{"compound": "amorphous In-Ga-Zn-O (In:Ga:Zn = 2:1:2)", "system": "O atom (neighbours Ga at 1.92 Å (which has 5 O), Ga at 2.05 Å (5 O), In at 2.40 Å (7 O), In at 2.44 Å (6 O)), pristine, quenched model 1, 1 eV broadening, energies calibrated against the measured ZnO peak", "method": "LAK with a full core hole on r2SCAN geometries", "remark": "such values missed their lab check; a learned potential made the glass", "leading-edge position of the O K-edge XAS at σ_abs = 0.25 Mb [eV]": 531.92, "O K-edge XAS centroid (528–548 eV) [eV]": 538.37, "O K-edge XAS peak position (1st of 2 peaks) [eV]": 533.8, "position of the 2nd of 2 oxygen K-edge absorption peaks [eV]": 538.4}
{"compound": "amorphous In-Ga-Zn-O (In:Ga:Zn = 1:2:1)", "system": "O atom (neighbours Ga at 1.86 Å (which has 5 O), Zn at 1.88 Å (4 O), In at 2.20 Å (5 O); 3.08 Å from the defect) at an O vacancy (charge 0; the missing O was bonded to 3 In; nearest metals In at 1.8 Å, In at 2.0 Å, In at 2.6 Å, Ga at 3.4 Å and Ga at 4.0 Å), spectral broadening 1 eV, measured ZnO peak used as the energy calibration standard", "method": "LAK with a full core hole on r2SCAN geometries", "remark": "such values missed their lab check; a learned potential made the glass; includes a lasting rearrangement of the glass", "leading-edge position of the O K-edge XAS at σ_abs = 0.25 Mb [eV]": 531.76, "O K-edge XAS centroid (528–548 eV) [eV]": 538.74, "O K-edge XAS peak position (1st of 4 peaks) [eV]": 533.6, "position of the 2nd of 4 oxygen K-edge absorption peaks [eV]": 535.2, "oxygen K-edge NEXAFS peak position (3rd peak out of 4) [eV]": 537.2, "position of the 4th of 4 absorption peaks at the O K edge [eV]": 541.3}
{"compound": "amorphous In-Zn oxide (In:Zn = 1:3)", "system": "O atom (neighbours Zn at 1.88 Å (which has 4 O), Zn at 2.07 Å (5 O), Zn at 2.14 Å (4 O), In at 2.22 Å (5 O)), defect-free, quenched sample 1, 1 eV broadening, energy scale calibrated to ZnO's measured peak", "method": "r2SCAN with half a core hole", "remark": "such values missed their lab check; a learned potential made the glass", "leading-edge position of the O K-edge XAS at σ_abs = 0.25 Mb [eV]": 531.01, "O K-edge XAS centroid (528–548 eV) [eV]": 538.54, "O K-edge XAS peak position (1st of 4 peaks) [eV]": 533.3, "position of the 2nd of 4 oxygen K-edge absorption peaks [eV]": 538.1, "oxygen K-edge NEXAFS peak position (3rd peak out of 4) [eV]": 540.6, "position of the 4th of 4 absorption peaks at the O K edge [eV]": 542.1}
{"compound": "InGaZnO4 (amorphous, low density, 5.53 g/cm³)", "system": "O atom (of a hydroxyl; neighbours Ga at 1.91 Å (which has 4 O), Zn at 2.01 Å (4 O), In at 2.41 Å (6 O); H at 0.996 Å; 1.0 Å from the defect) at interstitial H (charge +1; as a hydroxyl; nearest metals Zn at 2.4 Å, Ga at 2.5 Å, Ga at 2.5 Å, In at 2.6 Å and In at 3.0 Å), spectral broadening 1 eV, measured ZnO peak used as the energy calibration standard", "method": "LAK with a full core hole on r2SCAN geometries", "remark": "such values missed their lab check; a learned potential made the glass", "leading-edge position of the O K-edge XAS at σ_abs = 0.25 Mb [eV]": 534.09, "O K-edge XAS centroid (528–548 eV) [eV]": 539.77, "O K-edge XAS peak position (1st of 3 peaks) [eV]": 535.5, "position of the 2nd of 3 oxygen K-edge absorption peaks [eV]": 538.4, "oxygen K-edge NEXAFS peak position (3rd peak out of 3) [eV]": 541.0}
{"compound": "amorphous In-Ga-Zn-O (In:Ga:Zn = 1:1:2)", "system": "O atom (neighbours Ga at 1.88 Å (which has 4 O), In at 2.06 Å (5 O), In at 2.19 Å (6 O)), pristine, quenched model 2, 1 eV broadening, energies calibrated against the measured ZnO peak", "method": "r2SCAN with half a core hole", "remark": "such values missed their lab check; a learned potential made the glass", "leading-edge position of the O K-edge XAS at σ_abs = 0.25 Mb [eV]": 531.89, "O K-edge XAS centroid (528–548 eV) [eV]": 538.33, "O K-edge XAS peak position (1st of 2 peaks) [eV]": 534.1, "position of the 2nd of 2 oxygen K-edge absorption peaks [eV]": 536.9}
{"compound": "non-crystalline In-Ga oxide of metal composition In:Ga = 1:1", "system": "O atom (neighbours Ga at 1.88 Å (which has 5 O), In at 2.15 Å (5 O), In at 2.16 Å (5 O), In at 2.33 Å (7 O)), pristine, quenched model 1, 1 eV broadening, energies calibrated against the measured ZnO peak", "method": "r2SCAN with half a core hole", "remark": "such values missed their lab check; a learned potential made the glass", "leading-edge position of the O K-edge XAS at σ_abs = 0.25 Mb [eV]": 531.92, "O K-edge XAS centroid (528–548 eV) [eV]": 538.86, "O K-edge XAS peak position (1st of 4 peaks) [eV]": 534.5, "position of the 2nd of 4 oxygen K-edge absorption peaks [eV]": 537.3, "oxygen K-edge NEXAFS peak position (3rd peak out of 4) [eV]": 541.1, "position of the 4th of 4 absorption peaks at the O K edge [eV]": 542.6}
{"compound": "In2O3 (amorphous)", "system": "O atom (of a hydroxyl; neighbours In at 2.10 Å (which has 4 O), In at 2.13 Å (5 O); H at 0.983 Å; 0.98 Å from the defect) at interstitial H (charge +1; as a hydroxyl; nearest metals In at 2.7 Å, In at 2.8 Å, In at 3.1 Å, In at 3.2 Å and In at 3.2 Å), spectral broadening 1 eV, measured ZnO peak used as the energy calibration standard", "method": "LAK with a full core hole on r2SCAN geometries", "remark": "such values missed their lab check; a learned potential made the glass; includes a lasting rearrangement of the glass", "leading-edge position of the O K-edge XAS at σ_abs = 0.25 Mb [eV]": 533.04, "O K-edge XAS centroid (528–548 eV) [eV]": 539.17, "O K-edge XAS peak position (1st of 3 peaks) [eV]": 534.4, "position of the 2nd of 3 oxygen K-edge absorption peaks [eV]": 537.6, "oxygen K-edge NEXAFS peak position (3rd peak out of 3) [eV]": 541.4}
{"compound": "amorphous In-Ga-Zn-O (In:Ga:Zn = 1:1:4)", "system": "O atom (neighbours Ga at 1.86 Å (which has 4 O), Ga at 1.91 Å (4 O), Zn at 2.06 Å (4 O)), pristine, quenched model 3, 1 eV broadening, energies calibrated against the measured ZnO peak", "method": "LAK with a full core hole on r2SCAN geometries", "remark": "such values missed their lab check; a learned potential made the glass", "leading-edge position of the O K-edge XAS at σ_abs = 0.25 Mb [eV]": 532.75, "O K-edge XAS centroid (528–548 eV) [eV]": 538.27, "O K-edge XAS peak position (1st of 2 peaks) [eV]": 534.7, "position of the 2nd of 2 oxygen K-edge absorption peaks [eV]": 537.1}
{"compound": "amorphous Ga2O3", "system": "O atom (neighbours Ga at 1.87 Å (which has 4 O), Ga at 1.90 Å (4 O), Ga at 1.92 Å (4 O); 2.81 Å from the defect) at an O vacancy (charge 0; the missing O was bonded to 3 Ga; nearest metals Ga at 1.5 Å, Ga at 1.6 Å, Ga at 2.2 Å, Ga at 3.4 Å and Ga at 3.5 Å), 1 eV broadening, energy scale calibrated to ZnO's measured peak", "method": "r2SCAN with a full core hole", "remark": "such values missed their lab check; a learned potential made the glass", "leading-edge position of the O K-edge XAS at σ_abs = 0.25 Mb [eV]": 533.22, "O K-edge XAS centroid (528–548 eV) [eV]": 538.75, "O K-edge XAS peak position (1st of 2 peaks) [eV]": 534.6, "position of the 2nd of 2 oxygen K-edge absorption peaks [eV]": 538.8}
{"compound": "amorphous In-Ga-Zn-O (In:Ga:Zn = 1:3:6)", "system": "hydroxyl's O at interstitial H (charge +1)", "method": "r2SCAN with a full core hole", "remark": "such values missed their lab check; a learned potential made the glass; some sites aren't minima in HSE06; some sites include a lasting rearrangement of the glass", "arithmetic mean of the oxygen K-edge onsets of 15 sites (defined at 0.25 Mb, 1 eV spectral broadening, energy axis calibrated with the measured ZnO peak) [eV]": 533.56, "O K-edge onset (σ = 0.25 Mb, 1 eV broadening, calibrated to expt. ZnO peak, min. of 15 sites) [eV]": 533.11, "O K-edge XAS leading-edge position at a cross section of 0.25 Mb, maximum over 15 absorbing sites, with 1 eV broadening and energies calibrated to the measured ZnO peak [eV]": 534.04, "spread (1 s.d.) of the X-ray absorption onset at the oxygen K edge among 15 sites [eV]": 0.35, "O K-edge absorption onset averaged over the 3 sites bonded to 1 Ga and 1 Zn (0.25 Mb threshold, 1 eV broadening, calibrated to the measured ZnO peak) [eV]": 533.66, "O K-edge absorption onset averaged over the 3 sites bonded to 1 In and 2 Zn (0.25 Mb threshold, 1 eV broadening, calibrated to the measured ZnO peak) [eV]": 533.30}
{"compound": "amorphous In-Ga-Zn-O (In:Ga:Zn = 4:1:1)", "system": "O atom (neighbours Zn at 2.01 Å (which has 4 O), In at 2.16 Å (6 O), In at 2.17 Å (7 O), In at 2.44 Å (6 O)), pristine, quenched model 4, 1 eV broadening, energies calibrated against the measured ZnO peak", "method": "r2SCAN with half a core hole", "remark": "such values missed their lab check; a learned potential made the glass", "leading-edge position of the O K-edge XAS at σ_abs = 0.25 Mb [eV]": 531.20, "O K-edge XAS centroid (528–548 eV) [eV]": 538.54, "O K-edge XAS peak position (1st of 3 peaks) [eV]": 533.2, "position of the 2nd of 3 oxygen K-edge absorption peaks [eV]": 539.2, "oxygen K-edge NEXAFS peak position (3rd peak out of 3) [eV]": 544.6}
{"compound": "amorphous In-Zn oxide (In:Zn = 1:1)", "system": "O atom (neighbours Zn at 1.92 Å (which has 4 O), In at 2.15 Å (5 O), In at 2.39 Å (6 O), In at 2.41 Å (6 O)), defect-free, quenched sample 4, 1 eV broadening, energy scale calibrated to ZnO's measured peak", "method": "r2SCAN with a full core hole", "remark": "such values missed their lab check; a learned potential made the glass", "leading-edge position of the O K-edge XAS at σ_abs = 0.25 Mb [eV]": 531.21, "O K-edge XAS centroid (528–548 eV) [eV]": 538.05, "O K-edge XAS peak position (1st of 3 peaks) [eV]": 533.3, "position of the 2nd of 3 oxygen K-edge absorption peaks [eV]": 537.0, "oxygen K-edge NEXAFS peak position (3rd peak out of 3) [eV]": 539.0}
{"compound": "non-crystalline In-Ga oxide of metal composition In:Ga = 3:1", "system": "O atom (neighbours In at 2.05 Å (which has 5 O), In at 2.11 Å (6 O), In at 2.15 Å (6 O)), pristine, quenched model 1, 1 eV broadening, energies calibrated against the measured ZnO peak", "method": "r2SCAN with half a core hole", "remark": "such values missed their lab check; a learned potential made the glass", "leading-edge position of the O K-edge XAS at σ_abs = 0.25 Mb [eV]": 531.47, "O K-edge XAS centroid (528–548 eV) [eV]": 538.33, "O K-edge XAS peak position (1st of 3 peaks) [eV]": 533.6, "position of the 2nd of 3 oxygen K-edge absorption peaks [eV]": 536.8, "oxygen K-edge NEXAFS peak position (3rd peak out of 3) [eV]": 539.2}
{"compound": "amorphous In-Ga-Zn-O (In:Ga:Zn = 3:1:2)", "system": "O atom (of a hydroxyl; neighbours Zn at 2.07 Å (which has 4 O), In at 2.12 Å (5 O); H at 0.981 Å; 0.98 Å from the defect) at interstitial H (charge +1; as a hydroxyl; nearest metals Zn at 2.4 Å, In at 2.7 Å, In at 2.7 Å, In at 2.7 Å and Ga at 3.4 Å), spectral broadening 1 eV, measured ZnO peak used as the energy calibration standard", "method": "r2SCAN with a full core hole", "remark": "such values missed their lab check; a learned potential made the glass", "leading-edge position of the O K-edge XAS at σ_abs = 0.25 Mb [eV]": 533.00, "O K-edge XAS centroid (528–548 eV) [eV]": 539.23, "O K-edge XAS peak position (1st of 2 peaks) [eV]": 538.2, "position of the 2nd of 2 oxygen K-edge absorption peaks [eV]": 541.4}
{"compound": "amorphous In-Ga-Zn-O (In:Ga:Zn = 3:1:1)", "system": "O atom (neighbours Zn at 2.00 Å (which has 4 O), In at 2.10 Å (5 O), In at 2.16 Å (6 O), In at 2.53 Å (6 O)), pristine, quenched model 4, 1 eV broadening, energies calibrated against the measured ZnO peak", "method": "LAK with a full core hole on r2SCAN geometries", "remark": "such values missed their lab check; a learned potential made the glass", "leading-edge position of the O K-edge XAS at σ_abs = 0.25 Mb [eV]": 531.44, "O K-edge XAS centroid (528–548 eV) [eV]": 538.11, "O K-edge XAS peak position (1st of 3 peaks) [eV]": 533.6, "position of the 2nd of 3 oxygen K-edge absorption peaks [eV]": 536.3, "oxygen K-edge NEXAFS peak position (3rd peak out of 3) [eV]": 541.2}
{"compound": "amorphous In-Ga-Zn-O (In:Ga:Zn = 1:3:2)", "system": "O atom (of a hydroxyl; neighbours Zn at 2.04 Å (which has 4 O), In at 2.13 Å (5 O), Zn at 2.36 Å (5 O); H at 0.971 Å; 0.97 Å from the defect) at interstitial H (charge +1; as a hydroxyl; nearest metals Zn at 2.4 Å, Zn at 2.5 Å, In at 2.6 Å, Zn at 2.7 Å and Zn at 3.0 Å), spectral broadening 1 eV, measured ZnO peak used as the energy calibration standard", "method": "r2SCAN with half a core hole", "remark": "such values missed their lab check; a learned potential made the glass", "leading-edge position of the O K-edge XAS at σ_abs = 0.25 Mb [eV]": 533.23, "O K-edge XAS centroid (528–548 eV) [eV]": 539.77, "O K-edge XAS peak position (1st of 3 peaks) [eV]": 537.7, "position of the 2nd of 3 oxygen K-edge absorption peaks [eV]": 540.4, "oxygen K-edge NEXAFS peak position (3rd peak out of 3) [eV]": 546.7}